When sinoite (N<sub>2</sub>OSi<sub>2</sub>) (+1% [100] uniaxial strain) is calculated with PET-MAD-S 1.6+D3(BJ) (machine-learned potential), the E(ε) − E(0) is 1.017 meV/atom and the uniaxial stress (+ tensile, − compressive) is 2.773 GPa.

We ran PET-OMAD-S (machine-learned potential) on TaNbV2O10 [Pm] (+2.4% biaxial strain in the (100) plane, other dimensions held) and found that its E(ε) − E(0) is 17.84 meV/atom and its direction-averaged in-plane stress σ<sub>ip</sub> (positive for tension) is 8.546 GPa.

When MgNi2O3 [P-3m1] (-2% biaxial strain in the (0001) plane) is calculated with rigid-ion Morse (force field), the E(ε) − E(0) is 9.133 meV/atom and the direction-averaged in-plane stress σ<sub>ip</sub> (positive for tension) is -8.126 GPa.

When ordered AlP<sub>0.875</sub>As<sub>0.125</sub> [R3m] (biaxial ε<sub>∥</sub> = +0.75%, (0001) plane) is calculated with PET-OMAD-S (machine-learned potential), the E(ε) − E(0) is 1.273 meV/atom and the direction-averaged in-plane stress σ<sub>ip</sub> (positive for tension) is 1.288 GPa.

When LaAlSi [I41md] (+2% biaxial strain in the (001) plane, other dimensions held) is calculated with PET-OMat-S (machine-learned potential), the E(ε) − E(0) is 8.958 meV/atom and the direction-averaged in-plane stress σ<sub>ip</sub> (positive for tension) is 2.974 GPa.

We ran SevenNet-l3i5+D3(BJ) (machine-learned potential) on In6AlAs4Sb3 [Imm2] (+0.5% biaxial strain in the (001) plane) and found that its E(ε) − E(0) is 0.283 meV/atom and its direction-averaged in-plane stress σ<sub>ip</sub> (positive for tension) is 0.294 GPa.

When defect chalcopyrite Ga<sub>2</sub>Se<sub>4</sub>Zn [I-4] (biaxial ε<sub>∥</sub> = +3%, (001) plane) is calculated with PET-OMat-S+D3(BJ) (machine-learned potential), the E(ε) − E(0) is 7.476 meV/atom and the direction-averaged in-plane stress σ<sub>ip</sub> (positive for tension) is 1.592 GPa.

We ran DFT-PBE on AlGaN<sub>3</sub>Sc [Imm2] (biaxial ε<sub>∥</sub> = -1%, (001) plane) and found that its E(ε) − E(0) is 3.222 meV/atom and its direction-averaged in-plane stress σ<sub>ip</sub> (positive for tension) is -5.040 GPa.